{"formula": "YTaC2", "sg": "R-3m", "xc": "Eliashberg theory (on r2SCAN's linear response, with PBEsol's spin-orbit correction)", "r2SCAN electronic specific heat coefficient γ, including any spin-orbit correction [mJ/(mol K²)]": 1.69, "anisotropic Migdal–Eliashberg critical temperature T_c (r²SCAN, SOC-corrected where applicable) [K]": 0.2, "electron-phonon coupling parameter λ_el-ph": 0.36, "isotropic Eliashberg T_c (r2SCAN, SOC-corrected where applicable) [K]": 0.1, "intrinsic London penetration depth from r²SCAN, with any correction for spin-orbit coupling [nm]": 73, "coherence length ξ of the defect-free superconductor from r2SCAN, with any correction for spin-orbit interaction [nm]": 4910}
{"formula": "NiPdSi2", "sg": "P21/m", "xc": "r2SCAN with the coupling to phonons", "r2SCAN electronic specific heat coefficient γ, including any spin-orbit correction [mJ/(mol K²)]": 3.75}
{"formula": "Y-Zr-Rh compound Y4ZrRh5", "sg": "#123", "xc": "r2SCAN with the coupling to phonons", "r2SCAN electronic specific heat coefficient γ, including any spin-orbit correction [mJ/(mol K²)]": 14.85}
{"formula": "Sc-Hg-In compound Sc2Hg3In3", "sg": "#47", "xc": "Eliashberg theory (on r2SCAN's linear response, with PBEsol's spin-orbit correction)", "r2SCAN electronic specific heat coefficient γ, including any spin-orbit correction [mJ/(mol K²)]": 14.71, "anisotropic Migdal–Eliashberg critical temperature T_c (r²SCAN, SOC-corrected where applicable) [K]": 0.5, "electron-phonon coupling parameter λ_el-ph": 0.46, "superconducting T_c within the isotropic approximation to Eliashberg theory [K]": 0.4, "clean-limit London penetration depth [nm]": 48, "coherence length ξ of the defect-free superconductor from r2SCAN, with any correction for spin-orbit interaction [nm]": 1314}
{"formula": "Ti6ON2", "sg": "#162", "xc": "r2SCAN with the coupling to phonons", "r2SCAN electronic specific heat coefficient γ, including any spin-orbit correction [mJ/(mol K²)]": 17.86}
{"formula": "scandium telluride (ScTe)", "sg": "#194", "xc": "Eliashberg theory (on r2SCAN's linear response, with PBEsol's spin-orbit correction)", "r2SCAN electronic specific heat coefficient γ, including any spin-orbit correction [mJ/(mol K²)]": 4.40, "anisotropic Migdal–Eliashberg critical temperature T_c (r²SCAN, SOC-corrected where applicable) [K]": 0.3, "r2SCAN e-ph coupling parameter λ (incl. SOC correction, if any)": 0.38, "isotropic Eliashberg T_c (r2SCAN, SOC-corrected where applicable) [K]": 0.1, "intrinsic London penetration depth from r²SCAN, with any correction for spin-orbit coupling [nm]": 104, "coherence length ξ of the defect-free superconductor from r2SCAN, with any correction for spin-orbit interaction [nm]": 1934}
{"formula": "In2SbTe", "sg": "#123", "xc": "Eliashberg theory (on r2SCAN's linear response, with PBEsol's spin-orbit correction)", "r2SCAN electronic specific heat coefficient γ, including any spin-orbit correction [mJ/(mol K²)]": 5.26, "anisotropic Migdal–Eliashberg critical temperature T_c (r²SCAN, SOC-corrected where applicable) [K]": 2.1, "electron-phonon coupling parameter λ_el-ph": 0.64, "superconducting T_c within the isotropic approximation to Eliashberg theory [K]": 2.0, "r2SCAN pairing gap variation over the Fermi surface, with spin-orbit correction if any [%]": 60, "intrinsic London penetration depth from r²SCAN, with any correction for spin-orbit coupling [nm]": 43}
{"formula": "strontium gold arsenide (Sr2Au3As)", "sg": "#69", "xc": "Eliashberg theory (on r2SCAN's linear response, with PBEsol's spin-orbit correction)", "r2SCAN electronic specific heat coefficient γ, including any spin-orbit correction [mJ/(mol K²)]": 6.91, "anisotropic Migdal–Eliashberg critical temperature T_c (r²SCAN, SOC-corrected where applicable) [K]": 0.5, "electron-phonon coupling parameter λ_el-ph": 0.46, "isotropic Eliashberg T_c (r2SCAN, SOC-corrected where applicable) [K]": 0.4, "intrinsic London penetration depth from r²SCAN, with any correction for spin-orbit coupling [nm]": 82, "coherence length ξ of the defect-free superconductor from r2SCAN, with any correction for spin-orbit interaction [nm]": 1142}
{"formula": "Sc-Ta-Ru compound ScTaRu2", "sg": "#225", "xc": "Eliashberg theory (on r2SCAN's linear response, with PBEsol's spin-orbit correction)", "r2SCAN electronic specific heat coefficient γ, including any spin-orbit correction [mJ/(mol K²)]": 0.90, "anisotropic Migdal–Eliashberg critical temperature T_c (r²SCAN, SOC-corrected where applicable) [K]": 0.0, "electron-phonon coupling parameter λ_el-ph": 0.05, "superconducting T_c within the isotropic approximation to Eliashberg theory [K]": 0.0, "λ × mean-squared phonon energy from r2SCAN (SOC correction included, if any) [meV²]": 30, "ω_log (r2SCAN, with any SOC correction) [meV]": 20.9}
{"formula": "Ba-Rh-Zn compound BaRh2Zn3", "sg": "#63", "xc": "r2SCAN with the coupling to phonons", "r2SCAN electronic specific heat coefficient γ, including any spin-orbit correction [mJ/(mol K²)]": 7.31}
{"formula": "barium palladium germanide (BaPdGe2)", "sg": "#63", "xc": "r2SCAN with the coupling to phonons", "r2SCAN electronic specific heat coefficient γ, including any spin-orbit correction [mJ/(mol K²)]": 9.86}
{"formula": "yttrium copper selenide (Y2CuSe)", "sg": "#63", "xc": "r2SCAN with the coupling to phonons", "r2SCAN electronic specific heat coefficient γ, including any spin-orbit correction [mJ/(mol K²)]": 6.36}
{"formula": "Nb3SiC", "sg": "#63", "xc": "r2SCAN with the coupling to phonons", "r2SCAN electronic specific heat coefficient γ, including any spin-orbit correction [mJ/(mol K²)]": 7.52}
{"formula": "tin phosphide (Sn4P3)", "sg": "#166", "xc": "Eliashberg theory (on r2SCAN's linear response, with PBEsol's spin-orbit correction)", "r2SCAN electronic specific heat coefficient γ, including any spin-orbit correction [mJ/(mol K²)]": 6.67, "anisotropic Migdal–Eliashberg critical temperature T_c (r²SCAN, SOC-corrected where applicable) [K]": 0.9, "electron-phonon coupling parameter λ_el-ph": 0.47, "superconducting T_c within the isotropic approximation to Eliashberg theory [K]": 0.8, "intrinsic London penetration depth from r²SCAN, with any correction for spin-orbit coupling [nm]": 51, "coherence length ξ of the defect-free superconductor from r2SCAN, with any correction for spin-orbit interaction [nm]": 975}
{"formula": "Ti6O2N", "sg": "#162", "xc": "r2SCAN with the coupling to phonons", "r2SCAN electronic specific heat coefficient γ, including any spin-orbit correction [mJ/(mol K²)]": 24.18}
{"formula": "La5As4S", "sg": "#71", "xc": "r2SCAN with the coupling to phonons", "r2SCAN electronic specific heat coefficient γ, including any spin-orbit correction [mJ/(mol K²)]": 6.41}
{"formula": "Al4Te2Se3", "sg": "#12", "xc": "Eliashberg theory (on r2SCAN's linear response, with PBEsol's spin-orbit correction)", "r2SCAN electronic specific heat coefficient γ, including any spin-orbit correction [mJ/(mol K²)]": 7.39, "anisotropic Migdal–Eliashberg critical temperature T_c (r²SCAN, SOC-corrected where applicable) [K]": 0.8, "electron-phonon coupling parameter λ_el-ph": 0.49, "superconducting T_c within the isotropic approximation to Eliashberg theory [K]": 0.8, "intrinsic London penetration depth from r²SCAN, with any correction for spin-orbit coupling [nm]": 65, "coherence length ξ of the defect-free superconductor from r2SCAN, with any correction for spin-orbit interaction [nm]": 848}
{"formula": "Zr-W-Mo compound ZrWMo", "sg": "#74", "xc": "Eliashberg theory (on r2SCAN's linear response, with PBEsol's spin-orbit correction)", "r2SCAN electronic specific heat coefficient γ, including any spin-orbit correction [mJ/(mol K²)]": 4.15, "anisotropic Migdal–Eliashberg critical temperature T_c (r²SCAN, SOC-corrected where applicable) [K]": 0.0, "electron-phonon coupling parameter λ_el-ph": 0.25, "superconducting T_c within the isotropic approximation to Eliashberg theory [K]": 0.0, "λ × mean-squared phonon energy from r2SCAN (SOC correction included, if any) [meV²]": 105, "ω_log (r2SCAN, with any SOC correction) [meV]": 18.4}
{"formula": "Sr-La-Ga compound SrLa2Ga6", "sg": "#191", "case": "spin-orbit: if heavy", "xc": "r2SCAN with the coupling to phonons", "r2SCAN electronic specific heat coefficient γ, including any spin-orbit correction [mJ/(mol K²)]": 10.02}
{"formula": "scandium bismuth selenide (Sc5Bi4Se)", "sg": "#139", "xc": "Eliashberg theory (on r2SCAN's linear response, with PBEsol's spin-orbit correction)", "r2SCAN electronic specific heat coefficient γ, including any spin-orbit correction [mJ/(mol K²)]": 10.83, "anisotropic Migdal–Eliashberg critical temperature T_c (r²SCAN, SOC-corrected where applicable) [K]": 7.5, "electron-phonon coupling parameter λ_el-ph": 0.42, "intrinsic London penetration depth from r²SCAN, with any correction for spin-orbit coupling [nm]": 96, "λ × mean-squared phonon energy from r2SCAN (SOC correction included, if any) [meV²]": 74, "ω_log (r2SCAN, with any SOC correction) [meV]": 10.3}
{"formula": "HfTiSi4", "sg": "Amm2", "xc": "Eliashberg theory (on r2SCAN's linear response, with PBEsol's spin-orbit correction)", "r2SCAN electronic specific heat coefficient γ, including any spin-orbit correction [mJ/(mol K²)]": 3.00, "anisotropic Migdal–Eliashberg critical temperature T_c (r²SCAN, SOC-corrected where applicable) [K]": 0.0, "electron-phonon coupling parameter λ_el-ph": 0.17, "superconducting T_c within the isotropic approximation to Eliashberg theory [K]": 0.0, "λ × mean-squared phonon energy from r2SCAN (SOC correction included, if any) [meV²]": 194, "ω_log (r2SCAN, with any SOC correction) [meV]": 28.8}
{"formula": "HfMoP", "sg": "P4/nmm", "xc": "Eliashberg theory (on r2SCAN's linear response, with PBEsol's spin-orbit correction)", "r2SCAN electronic specific heat coefficient γ, including any spin-orbit correction [mJ/(mol K²)]": 3.21, "anisotropic Migdal–Eliashberg critical temperature T_c (r²SCAN, SOC-corrected where applicable) [K]": 0.1, "electron-phonon coupling parameter λ_el-ph": 0.36, "superconducting T_c within the isotropic approximation to Eliashberg theory [K]": 0.1, "intrinsic London penetration depth from r²SCAN, with any correction for spin-orbit coupling [nm]": 55, "coherence length ξ of the defect-free superconductor from r2SCAN, with any correction for spin-orbit interaction [nm]": 4558}
{"formula": "hafnium zirconium carbide (Hf4ZrC5)", "sg": "#87", "xc": "Eliashberg theory (on r2SCAN's linear response, with PBEsol's spin-orbit correction)", "r2SCAN electronic specific heat coefficient γ, including any spin-orbit correction [mJ/(mol K²)]": 2.84, "anisotropic Migdal–Eliashberg critical temperature T_c (r²SCAN, SOC-corrected where applicable) [K]": 0.0, "electron-phonon coupling parameter λ_el-ph": 0.17, "isotropic Eliashberg T_c (r2SCAN, SOC-corrected where applicable) [K]": 0.0, "λ × mean-squared phonon energy from r2SCAN (SOC correction included, if any) [meV²]": 462, "logarithmic average phonon frequency ω_log [meV]": 39.4}
{"formula": "Ti3AlO", "sg": "Cmcm", "xc": "r2SCAN with the coupling to phonons", "r2SCAN electronic specific heat coefficient γ, including any spin-orbit correction [mJ/(mol K²)]": 8.76}
{"formula": "beta-SrSi2", "sg": "#141", "xc": "r2SCAN with the coupling to phonons", "r2SCAN electronic specific heat coefficient γ, including any spin-orbit correction [mJ/(mol K²)]": 2.75}
{"formula": "AsTeSe4", "sg": "#12", "xc": "Eliashberg theory (on r2SCAN's linear response, with PBEsol's spin-orbit correction)", "remark": "relaxed again to an a axis 7% longer than its try's", "r2SCAN electronic specific heat coefficient γ, including any spin-orbit correction [mJ/(mol K²)]": 11.05, "anisotropic Migdal–Eliashberg critical temperature T_c (r²SCAN, SOC-corrected where applicable) [K]": 1.6, "electron-phonon coupling parameter λ_el-ph": 0.58, "superconducting T_c within the isotropic approximation to Eliashberg theory [K]": 1.3}
{"formula": "gallium selenide (Ga2Se)", "sg": "#164", "xc": "r2SCAN with the coupling to phonons", "r2SCAN electronic specific heat coefficient γ, including any spin-orbit correction [mJ/(mol K²)]": 3.32}
{"formula": "lanthanum nickel silicide (LaNi2Si2)", "sg": "#129", "case": "spin-orbit: if heavy", "xc": "r2SCAN with the coupling to phonons", "r2SCAN electronic specific heat coefficient γ, including any spin-orbit correction [mJ/(mol K²)]": 11.53}
{"formula": "indium sulfide (In2S)", "sg": "#166", "xc": "r2SCAN with the coupling to phonons", "r2SCAN electronic specific heat coefficient γ, including any spin-orbit correction [mJ/(mol K²)]": 4.19}
{"formula": "titanium zinc oxide (Ti3ZnO)", "sg": "#63", "xc": "r2SCAN with the coupling to phonons", "r2SCAN electronic specific heat coefficient γ, including any spin-orbit correction [mJ/(mol K²)]": 9.93}
{"formula": "Hf2ZrN2", "sg": "R-3m", "xc": "Eliashberg theory (on r2SCAN's linear response, with PBEsol's spin-orbit correction)", "r2SCAN electronic specific heat coefficient γ, including any spin-orbit correction [mJ/(mol K²)]": 4.06, "anisotropic Migdal–Eliashberg critical temperature T_c (r²SCAN, SOC-corrected where applicable) [K]": 0.1, "electron-phonon coupling parameter λ_el-ph": 0.34, "superconducting T_c within the isotropic approximation to Eliashberg theory [K]": 0.1, "intrinsic London penetration depth from r²SCAN, with any correction for spin-orbit coupling [nm]": 69, "coherence length ξ of the defect-free superconductor from r2SCAN, with any correction for spin-orbit interaction [nm]": 4595}
{"formula": "zirconium tantalum carbide (Zr3Ta2C5)", "sg": "#166", "xc": "Eliashberg theory (on r2SCAN's linear response, with PBEsol's spin-orbit correction)", "r2SCAN electronic specific heat coefficient γ, including any spin-orbit correction [mJ/(mol K²)]": 9.45, "anisotropic Migdal–Eliashberg critical temperature T_c (r²SCAN, SOC-corrected where applicable) [K]": 3.9, "electron-phonon coupling parameter λ_el-ph": 0.57, "superconducting T_c within the isotropic approximation to Eliashberg theory [K]": 3.8, "r2SCAN pairing gap variation over the Fermi surface, with spin-orbit correction if any [%]": 27, "intrinsic London penetration depth from r²SCAN, with any correction for spin-orbit coupling [nm]": 48}